Computed values

IF3 (iodine trifluoride) (Cmc21), shear strain of +1.5% between the [001] and [010] directions
functional: LDA
mean electron effective mass: 3.01 m_e

Sn4S5Se3 (P3m1), -1% biaxial strain in the (0001) plane
functional: PBE+D3(BJ)
remark: doubtful: the gap is so narrow that the bands may be inverted
mean electron effective mass: 0.33 m_e

TiSiO4 (F-43m)
functional: rSCAN
mean electron effective mass: 3.97 m_e

BiCl4Cu (C2/m)
functional: optB88-vdW
mean electron effective mass: 0.69 m_e

AsGa7P6 (R3m)
functional: PBE
mean electron effective mass: 0.09 m_e

GaSb2Sc (P3m1)
functional: RPBE
mean electron effective mass: 0.73 m_e

alpha-Si3N4 (P31c), +0.5% biaxial strain in the (0001) plane
functional: GFN1-xTB (tight binding)
mean electron effective mass: 0.87 m_e
observed: Si3N4 (amorphous): electron mass = 0.5 m_e (film, approximate value)

BaHf2O6Sr (P4/mmm), ε_[001] = +2%, uniaxial
functional: PBEsol
mean electron effective mass: 0.47 m_e